RPBE + harmonic transition-state theory on rescaled r2SCAN geometries and vibrations run on Hf (P63/mmc), F migration by the interstitial mechanism, in the slowest direction, nearly isotropic (remark: not checked against measurements) finished: log10 of the diffusion coefficient in m²/s at 100 °C = -22.9, log10 of the diffusion coefficient in m²/s at 400 °C = -15.6, log10 of the diffusion coefficient in m²/s at 800 °C = -12.2, diffusion activation energy Q (from the slope of the Arrhenius plot at 400 °C) = 1.21 eV, log₁₀[D₀/(m² s⁻¹)] at 400 °C = -6.5
RPBE + harmonic transition-state theory on rescaled r2SCAN geometries and vibrations run on TiC (Fm-3m), S migration by the interstitial mechanism, at rest S takes a site of C and pushes that atom out (remark: not checked against measurements; the lowest interstitial has a host atom off its site, which may take a high barrier to reach; in the undisturbed crystal it would dissolve less, bind to vacancies much more strongly and perhaps move faster; a lower path may have been missed; most of the impurity would be trapped at vacancies, so a measured diffusivity would be lower; reaching this path from the most stable site may cost more) finished: log10 of the diffusion coefficient in m²/s at 100 °C = -80.1, log10 of the diffusion coefficient in m²/s at 400 °C = -47.8, log10 of the diffusion coefficient in m²/s at 800 °C = -32.8, diffusion activation energy Q (from the slope of the Arrhenius plot at 400 °C) = 5.38 eV, log₁₀[D₀/(m² s⁻¹)] at 400 °C = -7.5
r2SCAN+rVV10 + harmonic transition-state theory on rescaled r2SCAN geometries and vibrations run on CoSi2 (Fm-3m), H migration by the interstitial mechanism, no tunneling (remark: not checked against measurements) finished: log10 of the diffusion coefficient in m²/s at 100 °C = -9.2, log10 of the diffusion coefficient in m²/s at 400 °C = -8.2, log10 of the diffusion coefficient in m²/s at 800 °C = -7.8, diffusion activation energy Q (from the slope of the Arrhenius plot at 400 °C) = 0.16 eV, log₁₀[D₀/(m² s⁻¹)] at 400 °C = -7.0
r2SCAN + harmonic transition-state theory run on MoP (P-6m2), B migration by the interstitial mechanism, in the slowest direction, within the (001) plane (remark: not checked against measurements; most of the impurity would be trapped at vacancies, so a measured diffusivity would be lower) finished: log10 of the diffusion coefficient in m²/s at 100 °C = -28.7, log10 of the diffusion coefficient in m²/s at 400 °C = -18.8, log10 of the diffusion coefficient in m²/s at 800 °C = -14.3, diffusion activation energy Q (from the slope of the Arrhenius plot at 400 °C) = 1.64 eV, log₁₀[D₀/(m² s⁻¹)] at 400 °C = -6.6
r2SCAN+rVV10 + harmonic transition-state theory on rescaled r2SCAN geometries and vibrations run on Re (P63/mmc), N migration by the interstitial mechanism, in the fastest direction, along [001] (remark: the same calculation in r2SCAN missed its lab check on diffusivities) finished: log10 of the diffusion coefficient in m²/s at 100 °C = -32.7, log10 of the diffusion coefficient in m²/s at 400 °C = -20.4, log10 of the diffusion coefficient in m²/s at 800 °C = -14.7, diffusion activation energy Q (from the slope of the Arrhenius plot at 400 °C) = 2.05 eV, log₁₀[D₀/(m² s⁻¹)] at 400 °C = -5.0
r2SCAN+rVV10 + harmonic transition-state theory on rescaled r2SCAN geometries and vibrations run on aluminum (Al) (Fm-3m), S hopping between interstitial positions (remark: not checked against measurements; the barrier differs much at the rougher settings that chose the path; most of the impurity would be trapped at vacancies, so a measured diffusivity would be lower) finished: log10 of the diffusion coefficient in m²/s at 100 °C = -12.1, log10 of the diffusion coefficient in m²/s at 400 °C = -9.6, log10 of the diffusion coefficient in m²/s at 800 °C = -8.4, diffusion activation energy Q (from the slope of the Arrhenius plot at 400 °C) = 0.43 eV, log₁₀[D₀/(m² s⁻¹)] at 400 °C = -6.3
PBEsol + harmonic transition-state theory on rescaled r2SCAN geometries and vibrations run on tantalum diboride (TaB2) (P6/mmm), Cl hopping between interstitial positions, in the slowest direction, nearly isotropic (remark: not checked against measurements; the real crystal is probably full of vacancies, unlike this ideal one; the small cell strains the interstitial, raising its energy; the small cell strains the saddle, raising its energy; most of the impurity would be trapped at vacancies, so a measured diffusivity would be lower) finished: log10 of the diffusion coefficient in m²/s at 100 °C = -21.7, log10 of the diffusion coefficient in m²/s at 400 °C = -14.7, log10 of the diffusion coefficient in m²/s at 800 °C = -11.5, diffusion activation energy Q (from the slope of the Arrhenius plot at 400 °C) = 1.16 eV, log₁₀[D₀/(m² s⁻¹)] at 400 °C = -6.1
RPBE + harmonic transition-state theory on rescaled r2SCAN geometries and vibrations run on W2C (P-31m), Cl migration by the interstitial mechanism, in the slowest direction, along [001] (remark: not checked against measurements; the barrier for three-dimensional diffusion is at rougher settings; most of the impurity would be trapped at vacancies, so a measured diffusivity would be lower; reaching this path from the most stable site may cost more) finished: log10 of the diffusion coefficient in m²/s at 100 °C = -33.8, log10 of the diffusion coefficient in m²/s at 400 °C = -21.1, log10 of the diffusion coefficient in m²/s at 800 °C = -15.3, diffusion activation energy Q (from the slope of the Arrhenius plot at 400 °C) = 2.09 eV, log₁₀[D₀/(m² s⁻¹)] at 400 °C = -5.4
r2SCAN+rVV10 + harmonic transition-state theory on rescaled r2SCAN geometries and vibrations run on Ta2AlC (P63/mmc), N hopping between interstitial positions, in the fastest direction, within the (001) plane (remark: not checked against measurements; one saddle of the network is mostly a move of host atoms, with an assumed prefactor) finished: log10 of the diffusion coefficient in m²/s at 100 °C = -43.5, log10 of the diffusion coefficient in m²/s at 400 °C = -26.7, log10 of the diffusion coefficient in m²/s at 800 °C = -18.9, diffusion activation energy Q (from the slope of the Arrhenius plot at 400 °C) = 2.79 eV, log₁₀[D₀/(m² s⁻¹)] at 400 °C = -5.8
PBEsol + harmonic transition-state theory on rescaled r2SCAN geometries and vibrations run on NbN (P-6m2), C migration by the interstitial mechanism, at rest C takes a site of N and pushes that atom out, in the slowest direction, along [001] (remark: not checked against measurements; most of the impurity would be trapped at vacancies, so a measured diffusivity would be lower) finished: log10 of the diffusion coefficient in m²/s at 100 °C = -47.4, log10 of the diffusion coefficient in m²/s at 400 °C = -29.4, log10 of the diffusion coefficient in m²/s at 800 °C = -21.0, diffusion activation energy Q (from the slope of the Arrhenius plot at 400 °C) = 2.99 eV, log₁₀[D₀/(m² s⁻¹)] at 400 °C = -7.0
RPBE + harmonic transition-state theory on rescaled r2SCAN geometries and vibrations run on Ti2AlN (P63/mmc), O migration by the interstitial mechanism, in the slowest direction, along [001] (remark: not checked against measurements; one saddle of the network is mostly a move of host atoms, with an assumed prefactor) finished: log10 of the diffusion coefficient in m²/s at 100 °C = -73.5, log10 of the diffusion coefficient in m²/s at 400 °C = -43.1, log10 of the diffusion coefficient in m²/s at 800 °C = -29.0, diffusion activation energy Q (from the slope of the Arrhenius plot at 400 °C) = 5.05 eV, log₁₀[D₀/(m² s⁻¹)] at 400 °C = -5.3
r2SCAN+rVV10 + harmonic transition-state theory on rescaled r2SCAN geometries and vibrations run on vanadium disilicide (VSi2) (P6222), O hopping between interstitial positions, in the fastest direction, within the (001) plane (remark: not checked against measurements; a lower path may have been missed) finished: log10 of the diffusion coefficient in m²/s at 100 °C = -12.7, log10 of the diffusion coefficient in m²/s at 400 °C = -10.3, log10 of the diffusion coefficient in m²/s at 800 °C = -9.1, diffusion activation energy Q (from the slope of the Arrhenius plot at 400 °C) = 0.41 eV, log₁₀[D₀/(m² s⁻¹)] at 400 °C = -7.2
r2SCAN+rVV10 + harmonic transition-state theory on rescaled r2SCAN geometries and vibrations run on iridium (Ir) (Fm-3m), Ar hopping between interstitial positions (remark: not checked against measurements; the small cell strains the interstitial, raising its energy; the small cell strains the saddle, raising its energy; most of the impurity would be trapped at vacancies, so a measured diffusivity would be lower) finished: log10 of the diffusion coefficient in m²/s at 100 °C = -22.0, log10 of the diffusion coefficient in m²/s at 400 °C = -14.9, log10 of the diffusion coefficient in m²/s at 800 °C = -11.5, diffusion activation energy Q (from the slope of the Arrhenius plot at 400 °C) = 1.19 eV, log₁₀[D₀/(m² s⁻¹)] at 400 °C = -6.0
r2SCAN + harmonic transition-state theory run on tantalum disilicide (TaSi2) (P6222), H hopping between interstitial positions, no tunneling, in the fastest direction, along [001] (remark: not checked against measurements) finished: log10 of the diffusion coefficient in m²/s at 100 °C = -12.4, log10 of the diffusion coefficient in m²/s at 400 °C = -9.5, log10 of the diffusion coefficient in m²/s at 800 °C = -8.0, diffusion activation energy Q (from the slope of the Arrhenius plot at 400 °C) = 0.52 eV, log₁₀[D₀/(m² s⁻¹)] at 400 °C = -5.6
RPBE + harmonic transition-state theory on rescaled r2SCAN geometries and vibrations run on hafnium diboride (HfB2) (P6/mmm), N hopping between interstitial positions, in the fastest direction, within the (001) plane (remark: not checked against measurements; a lower path may have been missed) finished: log10 of the diffusion coefficient in m²/s at 100 °C = -22.6, log10 of the diffusion coefficient in m²/s at 400 °C = -15.7, log10 of the diffusion coefficient in m²/s at 800 °C = -12.5, diffusion activation energy Q (from the slope of the Arrhenius plot at 400 °C) = 1.15 eV, log₁₀[D₀/(m² s⁻¹)] at 400 °C = -7.2
PBEsol + harmonic transition-state theory on rescaled r2SCAN geometries and vibrations run on molybdenum disilicide (MoSi2) (I4/mmm), H hopping between interstitial positions, no tunneling, in the slowest direction, along [001] (remark: not checked against measurements) finished: log10 of the diffusion coefficient in m²/s at 100 °C = -16.6, log10 of the diffusion coefficient in m²/s at 400 °C = -11.6, log10 of the diffusion coefficient in m²/s at 800 °C = -9.2, diffusion activation energy Q (from the slope of the Arrhenius plot at 400 °C) = 0.84 eV, log₁₀[D₀/(m² s⁻¹)] at 400 °C = -5.3